{"formula": "γ-TiH", "sg": "P42/mmc", "case": "pressure: 10 GPa", "xc": "DFT-LDA", "volumetric change [%]": -6.062}
{"formula": "hexagonal ordered W0.5Mo0.5S2", "sg": "P-6m2", "case": "pressure: 1.5 GPa", "xc": "PBE+D3(BJ)", "volumetric change [%]": -2.561}
{"formula": "tetragonal Ba3 Hf1 O9 Ti2", "sg": "P4/mmm", "case": "pressure: 9 GPa", "xc": "GGA-PBEsol", "volumetric change [%]": -4.512}
{"formula": "Pb2ZnF6", "sg": "I4/mmm", "case": "at 5 GPa", "xc": "rVV10", "volumetric change [%]": -5.743}
{"formula": "trigonal C2 Si2 Sn1 Ti1", "sg": "P3m1", "case": "pressure: 8 GPa", "xc": "GGA-PBEsol", "volumetric change [%]": -4.937}
{"formula": "Sn2Ge2S7Se", "sg": "P3m1", "case": "at 4 GPa", "xc": "PBE+D3(BJ)", "volumetric change [%]": -8.755}
{"formula": "NaBiTi2O6", "sg": "P4mm", "case": "at 8 GPa", "xc": "DFT-LDA", "volumetric change [%]": -5.452}
{"formula": "SrAl2ZrO6", "sg": "R32", "case": "at 8 GPa", "xc": "GGA-PBEsol", "volumetric change [%]": -3.879}
{"formula": "hexagonal Cu1 Ti1", "sg": "P-6m2", "case": "pressure: 3 GPa", "xc": "r²SCAN", "volumetric change [%]": -2.448}
{"formula": "tetragonal O5 Sn1 W1", "sg": "I4mm", "case": "pressure: 8 GPa", "xc": "GGA-PBEsol", "volumetric change [%]": -6.896}
{"formula": "rhombohedral Bi", "sg": "R-3m", "case": "at 1.5 GPa", "xc": "GGA-PBE", "volumetric change [%]": -4.499}
{"formula": "gamma-ZrH", "sg": "P42/mmc", "case": "at 6 GPa", "xc": "GGA-PBE", "volumetric change [%]": -4.693}
{"formula": "Ba3P", "sg": "P63/mcm", "case": "at 2 GPa", "xc": "r²SCAN", "volumetric change [%]": -18.57}
{"formula": "trigonal Ag1 La1 O1 S1", "sg": "P3m1", "case": "pressure: 0.5 GPa", "xc": "GGA-PBEsol", "volumetric change [%]": -0.580}
{"formula": "trigonal Hf1 S5 Se5 V4", "sg": "P3m1", "case": "pressure: 2 GPa", "xc": "PBE+D3(BJ)", "volumetric change [%]": -4.582}
{"formula": "tetragonal Al2 O6 Pb1 Zr1", "sg": "P4/mmm", "case": "pressure: 12 GPa", "xc": "GGA-PBEsol", "volumetric change [%]": -5.015}
{"formula": "tetragonal Cd1 Pb1 S2", "sg": "P4/mmm", "case": "pressure: 6 GPa", "xc": "GGA-PBE", "volumetric change [%]": -8.239}
{"formula": "hexagonal N2 Si1 Zn1", "sg": "P-6m2", "case": "pressure: 3 GPa", "xc": "r2SCAN+D3(BJ)", "volumetric change [%]": -2.490}
{"formula": "rhombohedral ordered In0.25Ga0.75Sb", "sg": "R3m", "case": "pressure: 4 GPa", "xc": "GGA-PBE", "volumetric change [%]": -7.616}
{"formula": "rhombohedral Ag1 In2", "sg": "R3m", "case": "pressure: 2 GPa", "xc": "GGA-PBE", "volumetric change [%]": -4.129}
{"formula": "hexagonal Ag1 Au4 Pd1", "sg": "P-6m2", "case": "pressure: 6 GPa", "xc": "GGA-PBEsol", "volumetric change [%]": -3.362}
{"formula": "trigonal Al4 As4 Bi1 In2 P1", "sg": "P3m1", "case": "pressure: 1.5 GPa", "xc": "r²SCAN", "volumetric change [%]": -2.279}
{"formula": "tetragonal Co3 Fe4 Rh1", "sg": "P4/mmm", "case": "pressure: 3 GPa", "xc": "GGA-PBEsol", "volumetric change [%]": -1.323}
{"formula": "tetragonal Co1 Ni2 Pd3 Si3", "sg": "I-4m2", "case": "pressure: 3 GPa", "xc": "r²SCAN", "volumetric change [%]": -1.672}
{"formula": "ScGa2AlN4", "sg": "P3m1", "case": "at 8 GPa", "xc": "GGA-PBE", "volumetric change [%]": -4.379}
{"formula": "tetragonal Cd1 O2 Sn1", "sg": "P4mm", "case": "pressure: 1 GPa", "xc": "r2SCAN+D3(BJ)", "volumetric change [%]": -2.702}
{"formula": "HfMoN2", "sg": "P-6m2", "case": "at 10 GPa", "xc": "r²SCAN", "volumetric change [%]": -3.005}
{"formula": "V2Ir3Cu3", "sg": "P-4m2", "case": "at 15 GPa", "xc": "GGA-PBEsol", "volumetric change [%]": -5.167}
{"formula": "tetragonal Au1 I6 In1 K2", "sg": "P4/mmm", "case": "pressure: 4 GPa", "xc": "GGA-PBE", "volumetric change [%]": -12.90}
{"formula": "tetragonal Al1 Ba2 Se6 Ta1", "sg": "P4/mmm", "case": "pressure: 1 GPa", "xc": "GGA-PBE", "volumetric change [%]": -1.721}
{"formula": "tetragonal Al1 O6 Sr2 Ta1", "sg": "P4/mmm", "case": "pressure: 8 GPa", "xc": "r²SCAN", "volumetric change [%]": -3.866}
{"formula": "hexagonal Pd2 Si1", "sg": "P63/mmc", "case": "pressure: 4.5 GPa", "xc": "r²SCAN", "volumetric change [%]": -2.373}